| compound | symmetry | theory | width of the hyperbolic frequency range [eV] | interband ε_2 averaged over 800–2500 nm |
|---|---|---|---|---|
| La2PdAuGe2 | P-6m2, no. 187 | DFT (r2SCAN) | 0.00 | 35 |